Computed values

FeCo5Ni12 (Cmmm) / PBEsol / magnetization M 1.04 μB/atom
Co2Ag (P-3m1) / PBEsol / magnetization M 1.09 μB/atom
Mn4Co5Ni (P4/mmm) / PBEsol / magnetization M 1.75 μB/atom
Mn7P4 (P-6m2) / r²SCAN / magnetization M 1.72 μB/atom
V5Pd (C2/m), (100) facet, 4.4 Å thick film / PBEsol / magnetization M 0.70 μB/atom
CrMnO2F2 (Cmmm) / r²SCAN / magnetization M 1.17 μB/atom
Ba3Au4, (010) film, about 12 Å thick, with Ni for the outermost Au / PBEsol / magnetization M 0.02 μB/atom
KMnF4 (P21/c), (010) facet, 11.5 Å thick film / PBEsol+U / magnetization M 0.67 μB/atom
Co2Pt, (001) surface slab, thickness ≈ 11 Å, Fe substituted for the outermost Co / LDA / magnetization M 1.45 μB/atom
HfVSe3Te (Cm), 2D sheet, 1-layer slab / HSE06+D3(BJ) / magnetization M 0.25 μB/atom
CoCu7 (P21/m), (010) facet, 5.0 Å thick film / PBEsol / magnetization M 0.19 μB/atom
Hf2Co4Ga3 (C2/m) / PBEsol / magnetization M 0.11 μB/atom